Simulation summary

trigonal La3Pd9PtB2 (No. 164) / r2SCAN meta-GGA / B-site Vzz: -0.27 ×10²¹ V/m² / asymmetry parameter η of the B EFG tensor: 0.00 / B NQCC (absolute value): 0.270 MHz / highest nuclear quadrupole resonance frequency of boron: 0.135 MHz
orthorhombic HfRhPtCu (No. 47) / r2SCAN meta-GGA / CIELAB lightness L*: 82 / redness (a*): -1 / b* (CIELAB color): -1 / metric chroma C*ab: 1
trigonal MgPtIrO6 (No. 163) / r2SCAN meta-GGA / dNN(Ir–O): 1.94 Å / dNN(Pt–O): 2.00 Å / dNN(Mg–O): 2.13 Å
Y3Co2Sn4 (C2/m) / r2SCAN meta-GGA / magnetic moment per atom: 0.00 Bohr magnetons per atom